Simulation summary

According to r2SCAN, InSb (F-43m) with Sn on 3.12% of the In sites (4.5×10²⁰ cm⁻³) (periodic array of neutral dopants, at the undoped r2SCAN+rVV10 lattice, no spin-orbit coupling) (remark: not checked against measurements; the Fermi level is uncertain; the sampled k-points may miss some valleys) has an electron Fermi energy referenced to the conduction band edge of 0.967 eV.

At the rev-vdW-DF2 level, the band of the symmetric Ge-B stretch of BH2 bonded to two Ge (one mode per cell) at the reacting site after the step B2H6(g) → BH3* + BH3(g) (at two bonded surface atoms (bare Ge and bare Ge)) on otherwise H-covered Si(110) (1.3 nm² cell) (remark: the product may have lower forms) shows a harmonic normal-mode frequency of 386 cm^-1.

At the rev-vdW-DF2//r2SCAN+rVV10 level, the etch reaction YF3(s) + HBr(g) → YF2Br(g) + HF(g) of bulk YF3 crystal in Pnma (remark: only r2SCAN+rVV10 has a lab check's verdict) shows a net reaction energy per atom removed of 4.15 eV.

At the HSE06 level, a defect pair of Zr-site Al and an O vacancy defect (Al_Zr–v_O) in monoclinic ZrO2 in #14 (charge 0, spin 1/2, on the O site with 3 Zr at a mean 2.09 Å, about C1 symmetry, nucleus: Zr with 7 O at 2.07 to 2.29 Å, 3.4 Å from the atom with the most spin) (remark: hardly checked against measurements for such a metal; the orbital term is left out, and may be large; the isotropic part lacks core polarization) shows a b(⁹¹Zr) (axial hf coupling, A∥ = a + 2b) of 0.47 MHz.

According to HSE06, Si-site Rh (Rh_Si) in β-Si3N4 (charge -2, spin 3/2, about Cs symmetry, nucleus: N with 2 Si at 1.64 Å and 1 Rh at 2.04 Å, 2.04 Å from the atom with the most spin, mean of 2 alike) has a ¹⁴N A-tensor eigenvalue of smallest magnitude of 4.11 MHz, a principal component of A(¹⁴N) with the second-largest magnitude of 4.82 MHz, a ¹⁴N HFC tensor principal value of greatest magnitude of 8.60 MHz and a core-polarization contribution to the ¹⁴N isotropic hyperfine coupling constant of -1.70 MHz.

According to r2SCAN+rVV10, a 3-atom Mo cluster on bare α-MoO3(010) (lowest form found, unreacted with the surface) (remark: this method missed its lab check; an atom lies within the surface; includes a change of depth between the clusters) has a detachment energy of one atom to an isolated adatom of 0.08 eV.

At the r2SCAN-D4//ωB97X-D3(BJ) level, the gas-phase dissociative electron attachment e⁻ + NbCl4(NEtMe) → NbCl3(NEtMe)⁻ + Cl (remark: not checked against measurements) shows a thermodynamic threshold energy at 0 K of 1.75 eV.

At the ωB97M-V//r2SCAN+rVV10 level, the reaction Ni* + 2 F* + HCOOH(g) → Ni vacancy + NiF(HCOO)(g) + HF(g) at a top Ni atom (originally bonded to 5 F) on NiF2(110) surface (1.20 nm² cell) (remark: r2SCAN+rVV10 missed its lab check on which materials etch) shows a net reaction energy per atom removed of 5.30 eV.

According to PBEsol, Cu substituting for Si at the coincidence interface of tetragonal WSi2(110) with Si-terminated 3C-SiC(111) (one solute atom per 0.71 nm², matched at 4:9 surface cells, rotated by 0.2°, SiC strained by -1.7% and -2.5%) (remark: the same calculation in r2SCAN missed its lab check; an idealized interface, with no sites tried inside the SiC; includes a transfer of charge that parted faces wouldn't have) has a Rice-Wang strengthening energy per solute atom (positive = strengthening, negative = embrittling), solute remaining on the SiC surface of 0.48 eV.

At the r2SCAN+rVV10//rev-vdW-DF2 level, the reaction chd* → cyclo[CH2CHCHCHCHCH]* + H* on Ir(111) precovered with 2.9 PF3 per nm² (1.03 nm² cell, chd: 1,3-cyclohexadiene) (remark: the same calculation in rev-vdW-DF2 missed its lab check on clean surfaces' barriers) shows an activation barrier relative to the adsorbed reactant of 0.55 eV and a ΔEa,app (covered − clean), with gas-phase reference states of 0.38 eV.

According to ωB97M-V//r2SCAN+rVV10, the reaction Ga(Me2amd)2* + F* + H(Me2amd)(g) → Ga(Me2amd)3* + HF(g) (Me2amd = N,N'-dimethylacetamidinate) at a top Ga atom (originally bonded to 5 F) on amorphous GaF3 (1.39 nm² cell) (remark: not checked against measurements; a state may be metastable; crowded by its periodic images; one site of one small amorphous model) has a reaction energy of ligand uptake of 0.16 eV.

At the r2SCAN level, a Zn atom (bonded to 4 O at 1.91 to 2.31 Å) in amorphous Ga-Zn oxide (Ga:Zn = 1:1) (defect-free, quenched sample 3) (remark: such values missed their lab check; a learned potential made the glass) shows a ⁶⁷Zn quadrupolar coupling constant C_Q of 36.5 MHz and a ηQ of 0.54.